[transition-state theory on r2SCAN+rVV10] clean ruthenium (0001) surface, reaction HfCl4 → HfCl3* + Cl* at a full inhibitor layer of butylamine (bound by BuNH2 → C4H10N* + ½ H2; 2.5 per nm²), 1.57 nm² supercell, gas pressure 10 Pa (remark: not checked against measurements; the inhibitors move aside, over an unknown barrier; with estimated vibrations): decadic logarithm of the reverse reaction rate constant, k in s⁻¹, at 250 °C = 8.6, log10 of the reaction probability per impingement at T = 250 °C = 0.0
[transition-state theory on r2SCAN+rVV10] bare C54-TiSi2(001), reaction Ru(tmm)(CO)3 → Ru(tmm)(CO)2* + CO* (Ru(tmm)(CO)3 = tricarbonyl(trimethylenemethane)ruthenium) at a full inhibitor layer of 3-hexyne (bound by hexyne → C6H9* + H*; 2.6 per nm²), less one molecule per cell,, 1.57 nm² cell, gas at 10 Pa (remark: not checked against measurements; other bonds change too; the slab has a lower form; with estimated vibrations): decadic logarithm of the reverse reaction rate constant, k in s⁻¹, at 250 °C = 9.2